First-principles data

Calculations on Cl substituting for Al at the (101)[010] symmetric tilt grain boundary in θ-CuAl2 (4.34 solute atoms per nm²) with LAK + Landauer transport (remark: the same calculation in r2SCAN missed its lab check on pure metals' clean boundaries; a lower structure of the clean boundary exists; may not be converged) yield a specific resistance added to the clean boundary's of 0.39 fΩ m², a specific resistance of 1.07 fΩ m², a mean electron reflection probability of 50.5 % and a Landauer conductance per area of 0.4736 ×10¹⁵ S/m².
Calculations on an O atom (bonded to 2 Si at 1.64 to 1.70 Å with an angle of 128°; 3.2 Å from the defect's centre; 1.4 Å into the amorphous SiO2 from the Si/SiO2 interface at the channel's upper face) at a Si dangling bond (backed by three Si) (charge -1; 0.4 Å into the Si from the Si/SiO2 interface at the channel's upper face) in a stack of La-doped HfO$_{2}$/SiO$_{2}$ gate stack on Si(001) with r2SCAN ΔSCF on HSE06 geometries (remark: atoms' shifts narrowly missed their lab check; one small model of the interface) yield a core-level O 1s binding-energy shift (relative to the mean line inside the amorphous SiO2 on the channel's upper face without the defect) of -1.33 eV.
With PBE0-D3(BJ), we obtain for the gas-phase reaction WF6(NH2Me) → WF6 + MeNH2 a W-N distance to the leaving ligand in the reactant of 2.284 Å, a total Wiberg-Mayer bond order to the leaving ligand of 0.45, a relaxed force constant of the bond that breaks of 124 N/m, a Bader charge on the leaving ligand in the reactant of 0.24 e and an electronic dissociation energy to unrelaxed fragments of 179 kJ/mol.
With HSE06 ΔSCF on r2SCAN geometries, we obtain for an O atom (neighbours In at 2.12 Å (which has 5 O), In at 2.15 Å (6 O), In at 2.19 Å (5 O), In at 2.20 Å (5 O)) in amorphous In2O3 (defect-free, quenched sample 4) (remark: not checked against measurements; a learned potential made the glass) a core-level O 1s binding-energy shift (relative to its element's mean in the defect-free film) of 0.53 eV.
Calculations on the removal of one surface atom as SiF4(g) on SiO$_{2}$(0001) (α-quartz, initially bare, Si-O-Si terminated) after O → 2 F substitution at 1.4 sites/nm² (1.44 nm² slab cell) with HSE06//r2SCAN+rVV10 (remark: not checked against measurements; an upper bound) yield a removal energy (at the easiest site found, with any ligands taken from the surface) of 5.07 eV.
Calculations on one phosphorus atom replacing titanium at a lattice site 4.2 Å below the terminating aluminum layer of the gamma-phase TiAl (110) surface (indexed on the four-atom unit cell) with BEEF-vdW on rescaled rev-vdW-DF2 geometries (remark: the same calculation in rev-vdW-DF2 missed its lab check on pure metals) yield a substitution energy (P taken from gaseous PH3 minus 3/2 H2, Ti returned to solid Ti) of -0.26 eV.
Calculations on the SnCl$_{3}$⁻ + OH dissociation channel of gas-phase SnCl$_{3}$(OH)⁻ with ωB97M-V//ωB97X-D3(BJ) (remark: not checked against measurements) yield a dissociation energy at 0 K of 1.76 eV.
Calculations on gaseous Mg(iPr)2 with PBE0-D3(BJ) yield a Mg-C distance (centre to ligand) of 2.119 Å, an intrinsic atomic orbital charge on the central Mg of 1.33 e and a Bader charge on the central Mg of 1.51 e.
With ωB97M-V//ωB97X-D3(BJ), we obtain for the gas-phase dissociative ionization e⁻ + IrCp2 → IrCp⁺ + Cp + 2 e⁻ (remark: not checked against measurements) a thermochemical threshold energy at 0 K of 10.97 eV.
With RPBE//r2SCAN+rVV10, we obtain for the ligand transfer F* + BBr3 → Br* + BFBr2, which hands Br to a top Al atom (originally bonded to 5 F) on α-AlF3(01-12) at its fivefold site (1.92 nm² cell) (remark: not checked against measurements) an adsorption energy before reaction (negative if bound) of 0.27 eV and a reaction energy (from the separated reactants to the adsorbed products, before desorption) of 0.04 eV.
Calculations on the reaction La* + 3 F* + 2 SiH4(g) → La vacancy + LaH2F(g) + 2 SiH3F(g) at a top La atom (originally bonded to 9 F) on (0001)-oriented LaF$_{3}$ surface (1.33 nm² slab cell) with RPBE//r2SCAN+rVV10 (remark: r2SCAN+rVV10 missed its lab check on which materials etch) yield an overall reaction energy per atom removed of 5.96 eV.
Calculations on dissociative electron attachment to gas-phase AsH$_{2}$(SH) yielding H⁻ and AsH(SH) with PBE0-D3(BJ)//ωB97X-D3(BJ) (remark: not checked against measurements) yield a thermochemical threshold energy at 0 K of 2.19 eV.
With PW6B95-D3(BJ)//ωB97X-D3(BJ), we obtain for the homogeneous gas reaction in which TaBr$_{5}$ and AlI$_{3}$ swap ligands to yield TaBr$_{4}$I and AlBrI$_{2}$ (remark: not checked against measurements) a reaction enthalpy at 298 K of 0.7 kJ/mol.
Calculations on the Ag interstitial in zinc oxide (lowest-energy structure on the migration pathway) with r²SCAN (remark: a rival form or path lies close; not checked against measurements) yield a relaxation volume (charge +1, Fermi level at the valence band top) of 19.0 Å³ and a relaxation volume (charge +1, Fermi level at the conduction band bottom) of 20.7 Å³.
With ωB97M-V//ωB97X-D3(BJ), we obtain for the gas-phase dissociation TeMe(NCO)⁻ → TeMe⁻ + NCO (remark: not checked against measurements) a dissociation energy at 0 K of 2.30 eV.
Calculations on an F atom (bonded to Hf of the surface) of reacted XeF2 (split into Xe (with no bond to the surface) and 2 × F (on Hf)) on a-HfO$_{2}$ functionalized with OH at 6.7 groups/nm² (adsorbed at a surface density of 0.84 × 10¹⁴ per cm²) with PBEsol ΔSCF on r2SCAN+rVV10 geometries (remark: not checked against measurements; one small patch, and a learned potential made the glass; other products may be lower) yield a core-level F 1s binding-energy shift (relative to F bonded to Xe in gaseous XeF2) of -3.67 eV.